Calculated properties

Task: estimate the MACE-MPA-0 (machine-learned potential) result for the (110) surface of tetragonal Pt$_{8}$Ir (I4/mmm) (d$_{slab}$ = 11.7 Å).
Answer: surface formation energy 1.95 J m⁻²

Q: What does MACE-MPA-0 (machine-learned potential) give for the (001) surface of Ta2Mn (I4/mmm) (4.8 Å film)?
A: The surface formation energy is 2.77 J m⁻².

Q: What does r2SCAN meta-GGA give for the (11$\bar{2}$0) surface of rhombohedral FeYGe$_{2}$ (R$\bar{3}$m) (d$_{slab}$ = 6.0 Å) (remark: not the ground state; doubtful)?
A: The surface formation energy is 1.14 J m⁻².

Q: What does DFT-LDA give for the (11$\bar{2}$0) surface of rhombohedral HgBeS$_{2}$ (R3m) (d$_{slab}$ = 9.3 Å) (remark: doubtful: it includes the strain energy of another functional's geometry)?
A: The surface formation energy is 0.41 J m⁻².

Q: What does r²SCAN+SOC give for the (001) surface of orthorhombic BiSnAu$_{2}$ (Pmmn) (d$_{slab}$ = 7.8 Å)?
A: The surface formation energy is 0.35 J m⁻².

Q: What does r²SCAN+D3(BJ)-ATM+SOC give for the (0001) surface of Ba3AlN3 (P63/m) (11.1 Å film)?
A: The surface formation energy is 0.55 J m⁻².

Task: estimate the DFT-LDA result for the (110) surface of tetragonal AlAuTa$_{2}$ (P4/mmm) (d$_{slab}$ = 4.0 Å) (remark: doubtful: it includes the strain energy of another functional's geometry).
Answer: surface formation energy 2.29 J m⁻²

Task: estimate the PET-OMAD-S (machine-learned potential) result for the (101) surface of scheelite-type MoCaO$_{4}$ (I4$_{1}$/a) (d$_{slab}$ = 14.2 Å).
Answer: surface formation energy 0.58 J m⁻²

Q: What does r²SCAN+D3(BJ) give for the (010) surface of orthorhombic CuAgCa$_{4}$N$_{2}$ (Amm2) (d$_{slab}$ = 8.8 Å)?
A: The surface formation energy is 1.28 J m⁻².

Task: estimate the HISS result for the (10-10) surface of MnGe (P6/mmm) (11.6 Å film) (remark: doubtful: it includes the strain energy of another functional's geometry).
Answer: surface formation energy 0.52 J m⁻²

Task: estimate the HSE06 hybrid DFT result for the (101) surface of tetragonal U$_{2}$N$_{2}$Te (I4/mmm) (d$_{slab}$ = 3.7 Å) (remark: doubtful: it includes the strain energy of another functional's geometry).
Answer: surface formation energy 0.89 J m⁻²

Task: estimate the DFT (PBEsol) result for the (110) surface of cubic Zn$_{2}$ZrSc (Fm$\bar{3}$m) (d$_{slab}$ = 4.7 Å).
Answer: surface formation energy 1.51 J m⁻²